Calculated properties

Q: What does HSE06 give for a C_3≡Si• defect near the interface of SiO2 on the polar faces of 4H-SiC (0.8 Å into the 4H-SiC from interface 1, the Si face, (0001), of 4H-SiC against SiO2, total charge 0, reaction: among the atoms of Si-H + H2S, a step that breaks Si-H and S-H and forms Si-H, Si-S and O-H) (remark: one path at one site in one model; a more direct path may be much lower; not checked against measurements)?
A: The ΔE_TS relative to a lone neutral passivated DB and H2S gas is 2.41 eV.